crystal	space group	theory	result
Zr2CoSi2	C2/m	r2SCAN	largest atomic moment 0.92 μB; magnetisation 0.00 T; size of the spin polarisation at Fermi level 0.0 %; lead of parallel spins over the best other order -11 meV per magnetic atom
CrMnS2	P-4m2, #115	r2SCAN	net moment 0.25 μB/atom